With r²SCAN on HSE06 geometries, we obtain for Mn on Ga's site in InGaZnO4 (P2/m) (Ga and Zn ordered in rows, charge +2, spin 1, about Cs symmetry, nucleus: O with 1 Mn at 1.73 Å, 1 Ga at 2.04 Å and 1 Zn at 2.14 Å, 1.73 Å from the atom with the most spin, mean of 2 alike) a quadrupole coupling eQVzz/h of ¹⁷O of 6.80 MHz and a net spin on the atom (in its Voronoi cell) of 0.035 electrons. Calculations on α-quartz SiO2(0001) with 9.7 geminal silanols per nm², after adsorbing 0.7 HF per nm² (1.44 nm² cell) with r²SCAN+rVV10 (remark: from a provisional projection) yield a mean ICOHP of the intact back bonds to O before the modification (surface Si bonded to 1 F of the added atoms) of -8.92 eV and a mean ICOHP of the intact back bonds to O after the modification (surface Si bonded to 1 F of the added atoms) of -9.16 eV. Calculations on a single Pt adatom on Si(111), with one H on each top Si atom with HSE06//r²SCAN+rVV10 (remark: the same calculation in r2SCAN+rVV10 missed its lab check on barriers; it lies within the top layers, so is no ordinary adatom) yield a hopping diffusion barrier in the easiest direction of 0.788 eV. Calculations on the reaction HCl(g) → HCl(surface, split or whole) on amorphous HfO2 with 6.7 OH/nm² after adsorption of 6.7 HCl/nm² (surface unit cell of 1.20 nm²) with RPBE//r²SCAN+rVV10 (remark: not checked against measurements; a rebuilt layer, which a real surface needn't reach; one patch of a glass that a learned potential made) yield a mean reaction energy (from zero up to this coverage) of -0.56 eV and a mean reaction energy (from 5.0 per nm² up to this coverage) of -0.74 eV. With r2SCAN, we obtain for a C substitutional on Si neighboring O in an interstitial position in β-silicon nitride (charge -2, C1 symmetry, local vibrational mode: the highest of 2 found about its light atoms, shared by the defect's O and C) (remark: further local modes may be missing) a harmonic wavenumber of 1648 cm-1, a harmonic wavenumber (¹³C in place of ¹²C at the defect's C) of 1609 cm-1 and a harmonic wavenumber (¹⁸O in place of ¹⁶O at the defect's O) of 1614 cm-1. With RPBE ΔSCF on r²SCAN+rVV10 geometries, we obtain for a surface Mo atom (bonded to H, O and 10 Mo, and to Si of the adsorbate; 1.0 Å below the adsorbate-free surface's top heavy atom; one of 2 alike) beside intact adsorbed Si2H6 on Mo(110) surface with a 1/2 ML (2×1) oxygen overlayer in threefold sites (0.89 nm⁻² coverage) (remark: its lab check passed, but had no case like this; partly dissociated, with a bond stretched by over 18%) a core-level Mo 3d5/2 binding energy (from the Fermi level, calibrated to one measured line) of 227.95 eV and a core-level Mo 3d5/2 binding-energy shift (relative to the substrate's own line) of 0.05 eV. Calculations on a free-standing (100) slab, 1.95 nm thick, of IrAl (Pm-3m) (conduction along [010] at 300 K, decomposed by atomic-sphere projection, 13 layers of atoms, each face ending in aluminum) with r2SCAN (remark: the relaxation wasn't fully converged; magnetic here, unlike the bulk, perhaps spuriously) yield a share of the ballistic conductance (layer 7 from the top, Al) of 0.7 %. With r²SCAN+rVV10//rev-vdW-DF2, we obtain for the dissociation of adsorbed cyclo[CH(O)CHCHCHCHCH] into adsorbed C6H6 and O on the Ru(10-11) surface (remark: not checked against measurements) a reaction energy (each species adsorbed separately) of -1.21 eV.